DFT results

## gas-phase reaction LaF3 + NH3 → LaF2(NH2) + HF
ωB97M(2)//PBE0-D3(BJ) results
remark: not checked against measurements
reaction enthalpy at 298 K: 139.5 kJ/mol

## the gas-phase reaction AlCl3 → AlCl2 + Cl
r²SCAN-D4//PBE0-D3(BJ) results
remark: not checked against measurements
reaction enthalpy at 298 K: 473.1 kJ/mol

## the gas-phase protolysis Rh(Me-amd)(CO)2 + HCl → RhCl(CO)2 + HMe-amd, HMe-amd: N,N'-dimethylacetamidine, Me-amd: N,N'-dimethylacetamidinate
ωB97M-V//ωB97X-D3(BJ) results
remark: this method missed its lab check on transition metals' reaction enthalpies
reaction enthalpy at 298 K: 43.8 kJ/mol
Gibbs energy of reaction at 100 °C and 1 bar: 26.4 kJ/mol
Gibbs energy of reaction at 200 °C and 1 bar: 20.9 kJ/mol
Gibbs energy of reaction at 300 °C and 1 bar: 15.4 kJ/mol
Gibbs energy of reaction at 400 °C and 1 bar: 9.9 kJ/mol

## gas-phase reaction Rh(Me-amd)(CO)2 → Rh(CO)2 + Me-amd, Me-amd: N,N'-dimethylacetamidinate
PBE0-D3(BJ) results
remark: not checked against measurements
reaction enthalpy at 298 K: 363.1 kJ/mol
reaction entropy at 298 K and 1 bar: 196 J/(mol K)

## gas-phase reaction SiBr2I2 → SiBrI2 + Br
r²SCAN-D4//PBE0-D3(BJ) results
remark: not checked against measurements
reaction enthalpy at 298 K: 338.1 kJ/mol

## gas-phase reaction Rh(C2H4)2(acac) → Rh(C2H4)(acac) + C2H4, acac: acetylacetonate
optB88-vdW//PBE0-D3(BJ) results
remark: not checked against measurements
reaction enthalpy at 298 K: 176.0 kJ/mol

## the gas-phase reaction Al(CH3CH(CH2)CH3)2(EtCp) → Al(cyclo[C(CH2)CHCHCHCH])(CH3CH(CH2)CH3)2 + CH3
ωB97M(2)//PBE0-D3(BJ) results
remark: not checked against measurements
reaction enthalpy at 298 K: 326.9 kJ/mol

## gas-phase reaction Co(MeCp)2 + H2O → Co(MeCp)(OH) + MeCpH
ωB97M(2)//PBE0-D3(BJ) results
remark: not checked against measurements; far from the other functionals; a ground state's spin is unsure
reaction enthalpy at 298 K: 235.2 kJ/mol

## gas-phase reaction As(NMe2)3 + NH3 → As(NH2)(NMe2)2 + HNMe2
PBE0-D3(BJ) results
remark: not checked against measurements
reaction enthalpy at 298 K: 8.2 kJ/mol
reaction entropy at 298 K and 1 bar: 26 J/(mol K)

## the gas-phase ligand exchange NbI5 + Zn(C2H5)2 → Nb(C2H5)I4 + Zn(C2H5)I
ωB97M-V//ωB97X-D3(BJ) results
remark: not checked against measurements
reaction enthalpy at 298 K: -81.4 kJ/mol
Gibbs energy of reaction at 100 °C and 1 bar: -82.2 kJ/mol
Gibbs energy of reaction at 200 °C and 1 bar: -82.8 kJ/mol
Gibbs energy of reaction at 300 °C and 1 bar: -83.5 kJ/mol
Gibbs energy of reaction at 400 °C and 1 bar: -84.2 kJ/mol

## gas-phase reaction GeEt4 + HF → GeEt3F + C2H6
r²SCAN-D4//PBE0-D3(BJ) results
reaction enthalpy at 298 K: -104.7 kJ/mol

## the gas-phase reaction ZnMe(NEtMe) → ZnMe(NHMe) + C2H4
CCSD(T)//PBE0-D3(BJ) results
remark: not checked against measurements
reaction enthalpy at 298 K: 82.2 kJ/mol

## gas-phase ligand exchange Sc(N(CH3)2)3 + AlH3 → ScH(N(CH3)2)2 + AlH2(N(CH3)2)
r²SCAN-D4//ωB97X-D3(BJ) results
remark: not checked against measurements
reaction enthalpy at 298 K: 0.3 kJ/mol

## gas-phase silylation reaction MoCl5 + SiHCl3 → Mo(SiCl3)Cl4 + HCl
ωB97M-V//ωB97X-D3(BJ) results
remark: not checked against measurements
reaction enthalpy at 298 K: 37.1 kJ/mol
Gibbs energy of reaction at 100 °C and 1 bar: 47.7 kJ/mol
Gibbs energy of reaction at 200 °C and 1 bar: 51.0 kJ/mol
Gibbs energy of reaction at 300 °C and 1 bar: 54.2 kJ/mol
Gibbs energy of reaction at 400 °C and 1 bar: 57.4 kJ/mol

## gas-phase reaction P(tBu)3 → PH(tBu)2 + Me2C=CH2
ωB97M-V//PBE0-D3(BJ) results
remark: not checked against measurements
reaction enthalpy at 298 K: 37.4 kJ/mol
Gibbs energy of reaction at 298 K and 1 bar: -26 kJ/mol
Gibbs energy of reaction at 500 K and 1 bar: -69 kJ/mol
Gibbs energy of reaction at 700 K and 1 bar: -110 kJ/mol

## gas-phase reaction La(NEt2)3 + NH3 → La(NH2)(NEt2)2 + HNEt2
r²SCAN-D4//PBE0-D3(BJ) results
remark: not checked against measurements
reaction enthalpy at 298 K: 6.0 kJ/mol

## exchange reaction In(CH3)3(g) + SiH(CH3)3(g) → InH(CH3)2(g) + Si(CH3)4(g)
CCSD(T)//ωB97X-D3(BJ) results
remark: not checked against measurements
reaction enthalpy at 298 K: -20.9 kJ/mol

## gas-phase reaction HfCpCl3 + Si(OCH3)(OSiH3)3 → Hf(CH3O)Cl3 + Si(OSiH3)3(cyclo[CHCHCHCHCH]), second reactant: a molecular model of a methoxy group; surface modeled: silica
r²SCAN-D4//ωB97X-D3(BJ) results
remark: not checked against measurements
reaction enthalpy at 298 K: 92.2 kJ/mol

## gas-phase reaction SiF(CH3)3 → SiF(CH2)(CH3)2 + H
CCSD(T)//PBE0-D3(BJ) results
remark: not checked against measurements
reaction enthalpy at 298 K: 424.4 kJ/mol

## exchange reaction GaF3(g) + BH3(g) → GaHF2(g) + BH2F(g)
PBE0-D3(BJ)//ωB97X-D3(BJ) results
remark: not checked against measurements
reaction enthalpy at 298 K: -99.6 kJ/mol

## gas-phase reaction dmbd → CH3C(CH2)C(CH2)CH2 + H, dmbd: 2,3-dimethylbutadiene
PBE0-D3(BJ) results
remark: not checked against measurements
reaction enthalpy at 298 K: 363.5 kJ/mol
reaction entropy at 298 K and 1 bar: 131 J/(mol K)

## gas-phase reaction SiH3(NEt2) + HF → SiH2F(NEt2) + H2
PBE0-D3(BJ) results
reaction enthalpy at 298 K: -135.6 kJ/mol
reaction entropy at 298 K and 1 bar: -30 J/(mol K)

## gas-phase proton-transfer reaction SiH2Cl2 + HI → SiHCl2I + H2
PW6B95-D3(BJ)//ωB97X-D3(BJ) results
reaction enthalpy at 298 K: -65.6 kJ/mol

## the gas-phase reaction H2O + cyclo[CH2SiH2CH2SiH2] → CH3SiH2CH2SiH2OH, second reactant: a molecular model of a carbosilane ring of two Si; surface modeled: a low-k organosilicate
r²SCAN-D4//ωB97X-D3(BJ) results
remark: not checked against measurements
reaction enthalpy at 298 K: -175.4 kJ/mol

## gas-phase reaction AlMe2(NiPr2) → AlMe2(NHiPr) + propene
ωB97M(2)//PBE0-D3(BJ) results
remark: not checked against measurements
reaction enthalpy at 298 K: 59.9 kJ/mol

## gas-phase reaction Si(CH3)3(OCH3) + SiH(OSiH3)3 → SiH(CH3)3 + Si(OCH3)(OSiH3)3, second reactant: a molecular model of a hydride; surface modeled: silica
PBE0-D3(BJ)//ωB97X-D3(BJ) results
remark: not checked against measurements
reaction enthalpy at 298 K: -14.9 kJ/mol

## gas-phase reaction cyclo[CH(CH2CH3)CH2CH2CH2CH2] → cyclo[C(CH2CH3)CH2CH2CH2CH] + H2
PBE0-D3(BJ) results
remark: not checked against measurements
reaction enthalpy at 298 K: 114.2 kJ/mol
reaction entropy at 298 K and 1 bar: 117 J/(mol K)

## gas-phase activation of SiH2Cl2 by Ir(acac)(CO)2 to give the oxidative-addition product Ir(SiH2Cl)(acac)Cl(CO)2, acac: acetylacetonate
ωB97M-V//ωB97X-D3(BJ) results
remark: this method missed its lab check on transition metals' reaction enthalpies
reaction enthalpy at 298 K: -6.4 kJ/mol
Gibbs energy of reaction at 100 °C and 1 bar: 56.9 kJ/mol
Gibbs energy of reaction at 200 °C and 1 bar: 74.7 kJ/mol
Gibbs energy of reaction at 300 °C and 1 bar: 92.4 kJ/mol
Gibbs energy of reaction at 400 °C and 1 bar: 109.9 kJ/mol

## gas-phase ligand exchange Rh(acac)(cod) + Al(CH3)3 → Rh(CH3)(cod) + Al(acac)(CH3)2, acac: acetylacetonate, cod: 1,5-cyclooctadiene
PW6B95-D3(BJ)//ωB97X-D3(BJ) results
remark: not checked against measurements
reaction enthalpy at 298 K: -59.4 kJ/mol

## gas-phase reaction Si(CH3)3(N(CH3)2) + cyclo[OSiH2OSiH2OSiH2OSiH2] → Si(CH3)3(OSiH2OSiH2OSiH2OSiH2N(CH3)2), second reactant: a molecular model of a siloxane ring of four Si; surface modeled: silica
PW6B95-D3(BJ)//ωB97X-D3(BJ) results
remark: not checked against measurements
reaction enthalpy at 298 K: -43.1 kJ/mol

## the gas-phase reaction Se(NMe2)2 → SeH(NMe2) + MeN=CH2
PBE0-D3(BJ) results
remark: not checked against measurements
reaction enthalpy at 298 K: 65.7 kJ/mol
reaction entropy at 298 K and 1 bar: 178 J/(mol K)

## the gas-phase reaction Zn(OiPr)2 → Zn(OH)(OiPr) + propene
r²SCAN-D4//PBE0-D3(BJ) results
remark: not checked against measurements
reaction enthalpy at 298 K: 63.8 kJ/mol